r2SCAN gives the 13 O atoms (those within 4 Å of the defect) at an O vacancy holding one H (charge +1; as H on metal; the missing O was bonded to 4 Zn; nearest metals Zn at 1.9 Å, Zn at 2.0 Å, Zn at 2.0 Å, Zn at 3.0 Å and Zn at 3.5 Å) in amorphous In-Zn oxide (In:Zn = 1:3) (remark: not checked against measurements; a learned potential made the glass; without the cell's charged background, about 0.2 eV higher per unit of positive charge) an average defect-induced change in the initial-state O 1s binding energy of the same atoms of 0.12 eV. r2SCAN gives the 11 O atoms (those within 4 Å of the defect) at interstitial H (charge -1; as H on metal; nearest metals In at 1.9 Å, In at 2.0 Å, Zn at 2.5 Å, In at 3.0 Å and In at 3.6 Å) in non-crystalline In–Ga–Zn oxide with [In]:[Ga]:[Zn] = 10:1:1 (remark: not checked against measurements; a learned potential made the glass; usually not the lowest form at this charge; without the cell's charged background, about 0.2 eV higher per unit of positive charge) an average defect-induced change in the initial-state O 1s binding energy of the same atoms of -0.26 eV. r2SCAN predicts that the 96 O atoms in non-crystalline In–Ga–Zn oxide with [In]:[Ga]:[Zn] = 5:1:3 (pristine structure from quench run 5) (remark: not checked against measurements; a learned potential made the glass) has a site-averaged O 1s binding energy shift ΔEB neglecting final-state effects for the 15 atoms with a first coordination shell of 4 In, relative to the overall O average of 0.03 eV, a mean initial-state O 1s BE shift from the all-site mean for the 7 sites with 1 In, 1 Ga and 1 Zn nearest neighbours of -0.22 eV, a mean initial-state O 1s BE shift from the all-site mean for the 6 sites with 1 In, 1 Ga and 2 Zn nearest neighbours of 0.11 eV and an average initial-state O 1s binding energy shift of the 3 atoms bonded to 1 In and 3 Zn, relative to the average over all O atoms of 0.00 eV. r2SCAN predicts that the 12 non-hydroxyl O atoms (those within 4 Å of the defect) at interstitial H (charge -1; as a hydroxyl; nearest metals Ga at 2.4 Å, Ga at 2.6 Å, Ga at 2.8 Å, Ga at 2.8 Å and Ga at 2.9 Å) in a-Ga2O3 (remark: not checked against measurements; a learned potential made the glass; metals trap two of the electrons; without the cell's charged background, about 0.2 eV higher per unit of positive charge) has an average defect-induced change in the initial-state O 1s binding energy of the same atoms of -0.01 eV.